According to PW91, Na2ZnTaO4 (P-6m2) has an E_form of -1.89 eV per atom.
At the PET-MAD-S 1.6 (machine-learned potential) level, Ge5Si3 (Pm) shows an E_form of 0.02 eV per atom.